DFT results

When a sheet of Re2STe3 [P-1] (2 layers) is calculated with rVV10, the cleaving energy is 0.46 J/m².
We ran r²SCAN on Pb on the Ga site (4-fold site) in tetragonal BaGa4 [I4/mmm, no. 139] (1 in 20) and found that its lattice parameter a is 4.622 angstrom, its c-axis lattice parameter is 10.77 angstrom, its mean dopant-site bond length (CN = 4) is 2.855 angstrom and its change in average atomic volume is 2.757 %.